DFT results

tetragonal PbCd7 in P4/mmm by PBE => volume 23.2 Å³ per atom
rhombohedral Al3Ba3SiGe2 in R32, biaxial ε∥ = +1.5%, (0001) plane by PBE => strain normal to the (0001) plane -0.911 %
orthorhombic Al3P2As in Imm2, +2% [001] uniaxial strain, lateral dimensions fixed by HSE06@PBE => calculated smallest direct gap 2.304 eV
CaTiAsBr in Pmm2 by PBEsol => energy of formation -0.84 eV per atom